Simulation summary

alpha-GaBr<sub>2</sub> (001) surface (Pnna), film 5.0 angstroms in thickness | r2SCAN | mean nearest-neighbour distance: 2.443 angstrom | film thickness t from the outermost nuclear positions: 3.821 angstrom | shortest interatomic contact: 2.340 angstrom
Ba<sub>2</sub>TaAs<sub>3</sub> (Cmcm) | PBEsol | volume: 27 Å3/atom
RuPt (110) surface (P4/mmm), film 11.4 angstroms in thickness | PBEsol | DOS within ~0.2 eV of E<sub>F</sub>: 1.416 states/eV per atom
Mn<sub>4</sub>GeS<sub>8</sub> (001) surface (F-43m), film 9.3 angstroms in thickness | r2SCAN+rVV10 | WF: 5.2 eV
Zr<sub>2</sub>VFe<sub>3</sub> (R-3m), substitutional W impurity at the Zr site, 1-in-8 replacement | LDA | DOS within ~0.4 eV of E<sub>F</sub>: 1.264 states/eV per atom | spin polarisation of the electronic states near the Fermi level: -12.59 % | total magnetization of the cell: 11.54 Bohr magnetons | largest on-site spin moment: 1.247 Bohr magnetons
Mg<sub>2</sub>CdHgSe<sub>4</sub> (P3m1), substitutional Li impurity at the Cd site, 1-in-4 replacement | HSE06 | calculated widest band gap in the vicinity of the Fermi level: 1.531 eV | calculated electronic gap between occupied and empty levels: 0.000 eV
La<sub>2</sub>Rh<sub>2</sub>Zn, (001)-oriented film, ~12 Å thick, indexed on the ordered crystal's axes, outermost Rh replaced by Pt | optB88-vdW | DOS within ~0.2 eV of E<sub>F</sub>: 0.756 states/eV per atom
layered LiNbO<sub>2</sub>, substitutional Ag impurity at the Nb site, 1-in-8 replacement | r2SCAN+rVV10 | total magnetization of the cell: 2 Bohr magnetons | largest on-site spin moment: 0.276 Bohr magnetons